Simulation summary

With r2SCAN meta-GGA, we obtain for Sc5AsSe5 [#12] a principal component of the electric field gradient at the arsenic site of 2.06 ×10²¹ V/m², an As-site field-gradient asymmetry parameter of 0.46, a magnitude of the As quadrupole coupling constant of 15.5 MHz and a highest As NQR frequency of 8.03 MHz.
With r2SCAN meta-GGA, we obtain for Cu8SiS6 [#31] a principal component of the electric field gradient at the silicon site of 1.07 ×10²¹ V/m² and a Si-site field-gradient asymmetry parameter of 0.03.
With r2SCAN meta-GGA, we obtain for ZrCu4Si2 [#136] a principal component of the electric field gradient at the zirconium site of -1.82 ×10²¹ V/m², a Zr-site field-gradient asymmetry parameter of 0.94, a magnitude of the Zr quadrupole coupling constant of 7.73 MHz, a highest Zr NQR frequency of 2.06 MHz, a principal component of the electric field gradient at the copper site of -0.99 ×10²¹ V/m² and a Cu-site field-gradient asymmetry parameter of 0.15.
With r2SCAN meta-GGA, we obtain for MnCuAu4 [#12] a principal component of the electric field gradient at the manganese site of -1.57 ×10²¹ V/m², a Mn-site field-gradient asymmetry parameter of 0.49, a magnitude of the Mn quadrupole coupling constant of 12.6 MHz, a highest Mn NQR frequency of 3.61 MHz, a principal component of the electric field gradient at the copper site of -1.15 ×10²¹ V/m² and a Cu-site field-gradient asymmetry parameter of 0.43.
With r2SCAN meta-GGA, we obtain for CaPd2Ga5 [Immm] a principal component of the electric field gradient at the calcium site of 2.44 ×10²¹ V/m², a Ca-site field-gradient asymmetry parameter of 0.03, a magnitude of the Ca quadrupole coupling constant of 2.41 MHz, a highest Ca NQR frequency of 0.516 MHz, a principal component of the electric field gradient at the palladium site of -2.46 ×10²¹ V/m² and a Pd-site field-gradient asymmetry parameter of 0.69.
With r²SCAN+U, we obtain for Cs2UBr2Cl4 [#139] a principal component of the electric field gradient at the cesium site of 1.34 ×10²¹ V/m², a Cs-site field-gradient asymmetry parameter of 0.00, a magnitude of the Cs quadrupole coupling constant of 0.112 MHz, a highest Cs NQR frequency of 0.024 MHz, a principal component of the electric field gradient at the bromine site of 6.00 ×10²¹ V/m² and a Br-site field-gradient asymmetry parameter of 0.00.
Calculations on Ta2Co5ZnB2 [#127] with r2SCAN meta-GGA yield a principal component of the electric field gradient at the tantalum site of 16.4 ×10²¹ V/m², a Ta-site field-gradient asymmetry parameter of 0.15, a magnitude of the Ta quadrupole coupling constant of 1261 MHz, a highest Ta NQR frequency of 270 MHz, a principal component of the electric field gradient at the zinc site of 1.94 ×10²¹ V/m² and a Zn-site field-gradient asymmetry parameter of 0.00.
With r²SCAN+U+rVV10, we obtain for C4H14N2O10Te2V2 [#14] a principal component of the electric field gradient at the nitrogen site of 2.15 ×10²¹ V/m², a N-site field-gradient asymmetry parameter of 0.15, a magnitude of the N quadrupole coupling constant of 1.06 MHz, a highest N NQR frequency of 0.836 MHz, a principal component of the electric field gradient at the vanadium site of 4.46 ×10²¹ V/m² and a V-site field-gradient asymmetry parameter of 0.77.